First-principles data

Q: What does HSE06 hybrid DFT give for La2YGa3N6 (space group C2)?
A: The energy of mixing from LaGaN2 and YGaN2 in the P3121 structure is 4.090 meV/atom.